Computed values

the (0 0 1) PbLaBa surface in I4/mmm was studied in r²SCAN, where its surface energy σ equals 0.32 J m⁻².
the (3 1 0) Hf5ScSi4 surface in P4/m was studied in r²SCAN, where its surface energy σ equals 2.06 J m⁻².
Cu2Cd3As4O16 in P1 was studied in strained cells' levels (r2SCAN, without spin-orbit coupling), where its deformation potential Ξ of the conduction band equals 1.2 eV.
V3SrO7 in Pmmn was studied in HSE06, on the structure from r2SCAN+U, where its ion-clamped dielectric constant from the HSE06 hybrid functional equals 3.50.
Hg2TeO5 in Pna2_1 was studied in r2SCAN+rVV10, where its crystal density equals 9.45 g/cm3, its ΔE vs. competing phases equals -3 meV/atom and its E_coh equals 3.09 eV per atom.
HfSr6Se8 in Fm-3m was studied in an optimally tuned hybrid with spin-orbit coupling, where its computed E_gap equals 3.67 eV.
Within r²SCAN, AlCu4La in Cmmm is found to have a magnetic moment of 0.00 μB/atom.
Within r²SCAN, Ta2Nb5Mo4 in C2/m is found to have a compression modulus of 213 GPa.
Within r2SCAN+rVV10, TiTeS in P3m1 is found to have a formation energy from the elements of -1.19 eV per atom.
CsPtHg3 in Pm-3m was studied in the Boltzmann equation for a metal (r2SCAN, scaled by Ziman's formula, with PBEsol's spin-orbit correction), where its r2SCAN Ziman electron-phonon resistivity at 77 K, SOC-corrected where applicable equals 5.35 uOhm cm.
Cd3MnTe4 in I-42m was studied in r²SCAN, where its crystal density equals 5.46 g/cm3, its ΔE vs. competing phases equals 8 meV/atom and its E_coh equals 2.51 eV per atom.
Within r2SCANh, Zn2CdS3 in Cmc2_1 is found to have a magnetic moment of 0.00 μB/atom.
Within r2SCAN+U, WMg3O6 in R-3 is found to have a crystal density of 5.37 g/cm3 and a ΔE vs. competing phases of 34 meV/atom.
HgSb4Te7 in P-3m1 was studied in HSE06+D3, where its computed E_gap equals 0.00 eV.
BaGa2As2 in P21/c (wavelength: 589) was studied in HSE06 with independent particles, at long wavelengths, where its n(0) (HSE06, IPA) equals 3.305 and its Δn(ω→0) (IPA on HSE06 bands) equals 0.202.
AlCuNb in Amm2 was studied in r²SCAN, where its magnetic moment equals 0.00 μB/atom.